Q: What does G0W0@r2SCAN + r2SCAN relaxation energies give for interstitial Pt in anatase TiO2 [I41/amd] (remark: a lower state may be missing; spin-orbit coupling matters here, and is left out; less sure for a partly filled d or f shell; an unsure finite-size correction; the carriers may be the host's own; a charge may not be stable; the host's gap is unsure; a doubtful quasiparticle; not converged with the cell's size; not checked against measurements)?
A: The E(5+/4+) - E_VBM is -0.13 eV.

Task: estimate the r2SCAN + Boltzmann transport with electron-phonon scattering result for ZrNiP2 [P4/nmm] (remark: this method missed its lab check).
Answer: a-axis phonon-limited resistivity at 295 K 20.1 μΩ·cm, phonon-limited electrical resistivity along c at 295 K 68.1 μΩ·cm, phonon-limited electrical resistivity at 295 K from the direction-averaged conductivity 26.3 μΩ·cm and electron mean free path λ at 295 K, from the ρλ product and the phonon-limited resistivity 7.78 nm

Q: What does r2SCAN+rVV10 give for rocksalt AlN co-doped with 4.17% Ti on the cation sublattice and 4.17% C on the anion sublattice (stress-free, Al46Ti2C2N46 SQS supercell, one configuration)?
A: The ECN(C) is 5.9 and the average bond length of C is 2.020 Å.

Task: estimate the CCSD(T)//ωB97X-D3(BJ) result for gaseous OCH2CF3 (name: 2,2,2-trifluoroethoxyl radical).
Answer: adiabatic EA 2.53 eV

Q: What does GGA-PBEsol give for phosphorus on W sites in the tetragonal WSi2(110) / Ti-terminated TiN(111) coincidence interface (Γ = 1/0.71 atoms/nm², 4:9 interface supercell, twisted by 0.2°, TiN lattice strained 1.2% and 0.4%) (remark: not checked against measurements; an idealized interface, with no sites tried inside the TiN)?
A: The solute binding energy at the most stable site relative to a substitutional site in bulk WSi2, negative if bound is -3.48 eV.

Task: estimate the HSE06 on r2SCAN geometries result for a Zn atom (bonded to 5 O at 1.92 to 2.24 Å) in a-InGaZnO (In:Ga:Zn = 1:3:2) (quenched sample no. 3, free of defects) (remark: such values missed their lab check; a learned potential made the glass).
Answer: electric quadrupole interaction constant C_Q(⁶⁷Zn) 9.6 MHz

Task: estimate the r2SCAN on r2SCAN+rVV10 geometries result for the reaction Si-CH3 + NH3 → Si-NH2 + CH4 of one molecule with one Si-CH3 bond in hydrogenated a-SiC containing 42 atom % H (Si40C44H60 supercell) (a single bond of length 1.85 Å selected for low TS energy, target Si bound to 4 C, departing C bound to 3 H plus 1 Si at 105°, 111° and 116° from the bond) (remark: barely checked against measurements; the glass is a bond-switching model; probably about 0.2 eV too low, to judge by coupled cluster on molecules).
Answer: TS energy (relative to the isolated molecule and bare glass) 2.08 eV and barrier to reaction from the molecule's energetically most favourable state beside the bond 2.03 eV

Q: What does TASK on r2SCAN+rVV10 geometries give for 2H-MoS2 (P63/mmc) doped on the Mo site to V/(V + Mo) = 12.5% (2.3×10²¹ cm⁻³) (layered bulk crystal, periodic neutral dopants, pristine r2SCAN+rVV10 cell, no SOC) (remark: not checked against measurements)?
A: The M_rms·V_cell for dopant scattering of holes (q = 1.14 Å⁻¹, states 0.90 eV from Ev) is 65 eV Å³.

Q: What does r²SCAN give for 4H-SiC (P63mc) with Sn on 0.781% of the Si sites (3.8×10²⁰ cm⁻³) (periodic array of neutral dopants, site beside 4 C (hexagonal), at the undoped r2SCAN lattice, site symmetry 3m, no spin-orbit coupling) (remark: not checked against measurements; another form is close in energy, and other methods may prefer it)?
A: The calculated eigenvalue gap between occupied and empty bands of the doped system on the k-mesh used is 2.596 eV.

Task: estimate the RPBE ΔSCF on r2SCAN+rVV10 geometries result for an F atom (in FS; bonded to S) of reacted SF4 (split into FS (on Co and Si) and 3 × F (on Si)) on Si-terminated bare CoSi2(111) surface (outermost trilayer Si-Co-Si) (at a coverage of 0.91/nm²) (remark: not checked against measurements; other products may be lower).
Answer: shift in fluorine 1s binding energy, referred to the vacuum level by adding the adsorbate-free surface's work function, from the average for nonequivalent S-bonded F atoms in SF4 vapor -4.34 eV

Q: What does rev-vdW-DF2 with HSE06 band edges give for a tungsten-for-titanium substitution in PZT 50/50 (Pb2ZrTiO6) [R3m] (using elemental reference phases for the atomic chemical potentials) (remark: not checked against measurements)?
A: The formation energy for EF in the middle of the band gap is 2.11 eV and the preferred defect charge q with the electron chemical potential at mid-gap is 2 e.

Task: estimate the RPBE//rev-vdW-DF2 result for the (101) face of diplatinum silicide (Pt2Si) [I4/mmm] (outer planes as cut: Pt/Pt/Si/Pt at depths of 0.0/1.7/2.5/3.3 Å, axes: 4.0 × 4.0 × 6.0 Å) (remark: not checked against measurements).
Answer: γ_surf (at mid-range chemical potentials) 2.1 J m-2

Q: What does TASK give for H interstitial near the m-HfO2(001)/a-SiO2 interface (host a-SiO2, depth from interface 2: 4.4 Å, bonded neighbors: 1 O at q = +1, 1 Si at q = -1) (remark: one site in one model; a metastable level in HSE06; the same calculation in HSE06 missed its lab check)?
A: The E(0/-1) − Ev, m-HfO2 is 1.72 eV.

Q: What does RPBE//rev-vdW-DF2 give for the reaction MoH2Cp2* + H* → MoHCp2* + H2* on Si-terminated Mo3Si(110)?
A: The activation energy Ea (reference: reactants adsorbed separately) is 0.20 eV.

Task: estimate the rev-vdW-DF2 result for dissociation of adsorbed SiCl2F2 into adsorbed SiCl2F and an adsorbed F atom on Si-terminated IrSi(011) (axes b < a < c) (remark: further bonds break past the saddle).
Answer: r(Si···F) of the scissile bond in the transition structure 1.72 Å, magnitude of the TS imaginary frequency with the slab atoms held fixed 122 cm-1, net Bader charge of the adsorbate at the transition state -0.33 e and zero-point energy contribution to the forward activation barrier -0.04 eV

Task: estimate the r2SCAN ΔSCF on r2SCAN+rVV10 geometries result for a C atom (bonded to 3 H and C; C-C 1.54 Å; one of 2 alike) of intact adsorbed AlEt3 on amorphous Al2O3 bearing 7.2 fluorine atoms per square nanometer (at a coverage of 0.90/nm²) (remark: its lab check passed, but had no case like this; one small patch, and a learned potential made the glass; the surface is metastable, as it has a lower form; partly dissociated, with a bond stretched by over 18%; a bond of the surface opens).
Answer: C 1s core-level binding energy (CLBE, from the surface's pre-adsorption vacuum level, aligned to one measured peak) 290.35 eV

Q: What does r2SCAN+rVV10 give for initially bare Cu(110), after adsorbing 5.6 H per nm² (0.72 nm² cell)?
A: The initial-state mean Bader charge of the surface copper atoms that go on to bond 1 added H is -0.01 e, the mean net atomic charge (Bader) after modification, surface Cu with 1 added H neighbours is 0.11 e, the mean Cu–Cu back-bond length before modification, for back bonds that stay intact, surface Cu bonded to 1 of the added H is 2.493 Å and the average backbond length to Cu after the modification for surface Cu bound to 1 of the added H (intact backbonds only) is 2.508 Å.

Task: estimate the HSE06 on r2SCAN geometries result for an O atom (bonded to 2 In and 2 Zn; 2.86 Å from the defect) at an O vacancy holding two H (charge +2; as one H on metal and a hydroxyl; the missing O was bonded to 1 In, 1 Ga and 2 Zn; nearest metals In at 1.8 Å, Zn at 2.0 Å, Zn at 2.2 Å, Ga at 2.4 Å and Zn at 3.6 Å) in a-InGaZnO (In:Ga:Zn = 2:1:1) (remark: such values missed their lab check; a learned potential made the glass).
Answer: ¹⁷O quadrupolar coupling constant C_Q 2.64 MHz

Task: estimate the scalar-relativistic LDA result for the isolated neutral Ga–Sb diatomic system (energies in the center-of-mass system, collision at zero impact parameter, lowest state found) (remark: not checked against measurements).
Answer: r_min(E = 1 eV) 1.857 Å, r_min(E = 3 eV) 1.763 Å, r_min(E = 10 eV) 1.585 Å, r_min(E = 30 eV) 1.366 Å, r_min(E = 100 eV) 1.107 Å and r_min(E = 300 eV) 0.883 Å

Task: estimate the HSE06-D3(BJ)//r2SCAN+rVV10 result for the reaction Al(CH3)3(g) + H* → Al(CH3)2* + CH4(g) (exchange with a surface group; the molecule's C atom bonds to the surface group's H atom, and the rest of the molecule stays on the surface) at a surface N adatom on H-covered AlN(0001)-(2×2) surface with N adatoms (1.00 nm² supercell) (remark: not checked against measurements).
Answer: adsorption energy prior to reaction, negative for binding -2.04 eV, reaction energy ΔE, separated reactants → separated products -1.49 eV, pre-desorption reaction energy, from separated reactants to adsorbed products -1.73 eV and desorption energy E_des (gaseous product) 0.24 eV

Q: What does HSE06-D3(BJ) on r2SCAN+rVV10 geometries give for one H2 molecule on free-standing graphene with a divacancy (remark: r2SCAN+rVV10 missed its lab check on the few such cases measured; bonds of the sheet break open; one such state, which may not be the lowest)?
A: The energy relative to the free gas (dissociated and chemisorbed) is -2.61 eV.

Q: What does B2GP-PLYP-D3(BJ)//ωB97X-D3(BJ) give for the gas-phase dissociative electron attachment e⁻ + RuCpH(CO) → RuCpH⁻ + CO (remark: not checked against measurements; a ground state's spin is unsure; spin-contaminated)?
A: The minimum energy thermochemically required for the reaction at 0 K is 1.85 eV.

Q: What does transition-state theory on optB88-vdW//r2SCAN+rVV10 give for RuO4 adsorbed on a full inhibitor layer of methanethiol (bound by MeSH → CH3S* + ½ H2; 6.3 per nm²) on bare Ru(0001) (1.57 nm² cell) (remark: not checked against measurements; the adsorbed precursor is ionized, so this holds only at about one per cell; with estimated vibrations)?
A: The kB T² d ln k_des/dT for molecular desorption at 250 °C is 1.21 eV, the log10 k_des (k_des in s⁻¹) for desorption of the intact molecule at 150 °C is 1.0, the log10 k_des (k_des in s⁻¹) for desorption of the intact molecule at 250 °C is 3.7 and the log10 k_des (k_des in s⁻¹) for desorption of the intact molecule at 350 °C is 5.6.

Q: What does r²SCAN give for Mg on Ga's site at the extrinsic stacking fault on (0001) in GaN [P63mc] (charge -1)?
A: The Bader charge of Mg at the site nearest the fault plane is 1.69 e, the nearest-neighbour distance of Mg at the site closest to the fault plane is 2.031 Å, the Bader charge on Mg in the bulk-like region far from the fault is 1.70 e and the Mg nearest-neighbour distance far from the fault plane is 2.034 Å.

Task: estimate the r2SCAN with semicore states result for a Zn atom (bonded to 4 O at 1.84 to 2.05 Å) in a-InGaZnO (In:Ga:Zn = 1:1:2) (quenched sample no. 6, free of defects) (remark: such values missed their lab check; a learned potential made the glass).
Answer: electric quadrupole interaction constant C_Q(⁶⁷Zn) 27.6 MHz

Q: What does HSE06 (partly with r2SCAN force constants) + T-matrix and Boltzmann transport give for a vacant N lattice site in boron nitride (BN) [F-43m] (charge state +1, free-carrier scattering neglected) (remark: the same calculation in r2SCAN missed its lab check on dopants that give free carriers; the defect's scattering is probably a little low; from a small supercell, whose images affect the defect strongly; a lower structure may have been missed; this charge state may not be the stable one)?
A: The defect concentration for a 10% reduction in lattice thermal conductivity at 300 K is 5.6e+18 cm^-3 and the defect concentration for a 50% reduction in lattice thermal conductivity at 300 K is 8.9e+19 cm^-3.

Task: estimate the TASK result for Sn on Ga's site near the interface of amorphous Al2O3 on amorphous InGaZnO4 (2.5 Å into the amorphous InGaZnO4 from interface 1) (remark: one site in one model; shallow levels aren't counted).
Answer: q for E_VBM ≤ EF ≤ E_CBM in a-InGaZnO4 1 e

Q: What does r2SCAN on r2SCAN+rVV10 geometries give for the reaction Si-O + H2O → Si-OH + H-O of one molecule with one Si-O bond in amorphous organosilicate dielectric (SiCOH) averaging 0.33 methyl groups per silicon atom (simulated as Si30C10O55H30) (attack at Si bearing 3 O and 1 C, leaving O attached to 2 Si with a bond angle of 151°, at one 1.63 Å bond selected for a low-energy product) (remark: barely checked against measurements; the glass is a bond-switching model; probably about 0.2 eV too low, to judge by coupled cluster on molecules)?
A: The TS energy (relative to the isolated molecule and bare glass) is 1.14 eV and the barrier to reaction from the molecule's energetically most favourable state beside the bond is 0.96 eV.

Task: estimate the PBEsol ΔSCF on r2SCAN+rVV10 geometries result for an I atom (in HfI2; bonded to Hf, and to Hf of the surface; accepting an H bond from O) of the adsorbed product of the step O-H* + O-HfI3* → (O)2HfI2* + HI (earlier: HfI4 binds at O-H and loses I as HI) on surface-hydroxylated m-HfO2(-111) (2.3 OH_t and 2.3 OH_br per nm²) (at a coverage of 0.76/nm²) (remark: its lab check passed, but had no case like this; the product may have lower forms).
Answer: I 3d5/2 core-level binding energy (CLBE, from the surface's pre-adsorption vacuum level, aligned to one measured peak) 624.12 eV

Q: What does transition-state theory on r2SCAN+rVV10 give for the reaction Si-C + HF → Si-F + H-C of one molecule with one Si-C bond in amorphous hydrogenated silicon carbonitride (a-SiCN:H) containing 39 at.% hydrogen (Si36N22C28H54 model) (a single bond of length 1.87 Å selected for low TS energy, target Si bound to 4 C, departing C bound to 1 H plus 3 Si at 85°, 104° and 123° from the bond) (remark: not checked against measurements; the glass is a bond-switching model; no tunnelling or back reaction)?
A: The decadic logarithm of the kinetic prefactor in s⁻¹ with the zero-point vibrational term at 900 °C is 13.1.

Q: What does RPBE//rev-vdW-DF2 give for CH3N(CH3)CH2CHN(CH2)CH3* → CH3N(CH3)CH2CHN(CH)CH3* + H* on Al/Co-terminated CoAl(110)?
A: The activation energy from the adsorbed reactant is 0.44 eV.

Q: What does r2SCAN+rVV10 give for V,N-codoped monoclinic HfO2 (P21/c) with V on 12.5% of cation sites and N on 6.25% of anion sites (stress-free, Hf28V4O60N4 SQS supercell, one configuration) (remark: not checked against measurements)?
A: The total energy relative to the ferroelectric orthorhombic phase (Pca21) is -28.3 meV per formula unit.